We ran GGA-PBE on Sn2CoMnO6 (space group R3, No. 146) (+3% (0001) biaxial strain) (remark: not the ground state) and found that its out-of-plane strain normal to (0001) is -2.894 %.
We ran r2SCAN meta-GGA on a two-dimensional crystal of PbO2 and found that its ionisation energy is 8.56 eV.
We ran SevenNet-0 (machine-learned potential) on wurtzite InSb (space group P63mc) (started as wurtzite) and found that its total energy with respect to the NaCl-type structure is -104.0 meV atom⁻¹.
When CsSrFe4As4 (space group C2/m) is calculated with GGA-PBEsol, the volume per atom is 19.4 Å3/atom.
When VTiNb2Si4 (space group Pmm2, No. 25) (under uniaxial strain of +1.2% in the [100] direction) is calculated with MACE-MPA-0 (machine-learned potential) (remark: doubtful: it relaxed to a cell whose proportions differ from the given one's by over 8%), the volume per atom is 15.0 Å3/atom.
When a two-dimensional crystal of Bi3SbSe6 is calculated with GGA-PBEsol, the mean nearest-neighbour distance is 2.842 angstrom, the z_max − z_min of the atomic positions is 6.966 angstrom, the unit-cell edge length a is 4.078 angstrom, the lattice parameter b is 7.074 angstrom and the average Se-site bond length (first coordination sphere) is 2.931 angstrom.
When NiCu (space group Pmmn) (+1.5% biaxial strain in the (001) plane, other dimensions held) is calculated with GGA-PBEsol, the net magnetic moment μ is 0.15 μB/atom.
When VTaN2 (space group Imm2, No. 44) (fixed TaNbN2 cell) is calculated with r2SCAN meta-GGA, the mean nearest-neighbour distance is 2.197 angstrom and the average distance from the V site to its 6 nearest neighbors is 2.228 angstrom.
When a sheet of ZrS2 (+1.5% uniaxial strain along a shortest lattice vector, other dimensions held) is calculated with HSE06 hybrid DFT, the ionisation energy is 6.97 eV.
When Pt2ThSi2 (space group P4/nmm, No. 129) is calculated with SCAN, the electronic DOS in a window of about ±0.2 eV centered on the Fermi energy is 0.314 states/eV per atom.
When MgZrOs2C4 (space group P4mm) (+1% biaxial strain in the (110) plane) is calculated with GGA-PBE, the calculated electronic band gap is 0.00 eV.
When ordered Cd0.8Hg0.2Se (space group P3m1, No. 156) (-1.2% (0001) biaxial strain) is calculated with DFT-LDA, the calculated electronic band gap is 0.00 eV.
When InAl2GaP3Sb (space group P1) is calculated with GGA-PBEsol, the volume per atom is 23.5 Å3/atom.
We ran PBE+D3(BJ) on Sb2SSeTe (space group R3m, No. 160) (ε_biax = +1.5% in the (0001) plane, all other strains zero) and found that its mean nearest-neighbour distance is 2.874 angstrom, its minimum distance from S to its nearest neighbors is 2.728 angstrom and its longest S–neighbour distance in the first coordination sphere is 2.728 angstrom.
We ran revPBE on cubic SnCs2Br6 (remark: doubtful) and found that its hole effective mass (harmonic mean over directions) is 2.249 m_e.
When MnSrCO2 (space group Pmmm, No. 47) ([100] axis strained by +2%, remaining dimensions unchanged) is calculated with GGA-PBEsol, the mean nearest-neighbour distance is 2.076 angstrom, the minimum distance from O to its nearest neighbors is 1.938 angstrom and the longest O–neighbour distance in the first coordination sphere is 1.977 angstrom.
We ran r2SCAN meta-GGA on a sheet of WSe2 (-0.5% biaxial strain in its plane) and found that its calculated minimum vertical band gap is 1.712 eV.
When CoPtAl2 (space group P4/mmm) is calculated with GGA-PBE, the heat of formation is -0.74 eV atom⁻¹.
We ran rev-vdW-DF2 on TiWSTe3 (space group P-3m1, No. 164) and found that its volume per atom is 24.3 Å3/atom.
We ran RPBE on a two-dimensional crystal of WTaS3Se (uniaxially strained in-plane by -1%, normal to a shortest lattice vector) (remark: doubtful) and found that its work function φ is 5.45 eV.
When BaSrHf2O6 (space group P4/mmm) is calculated with GGA-PBEsol, the average electron effective mass is 0.46 m_e.
We ran optB88-vdW on SnGeSSe (space group Pmc21) and found that its average electron effective mass is 0.29 m_e.
We ran GGA-PBE on TiAlO3 (space group R3c) and found that its net magnetic moment μ is 0.20 μB/atom.
We ran HSE06 hybrid DFT on AlIn3N4 (space group P-43m) and found that its calculated electronic band gap is 1.47 eV.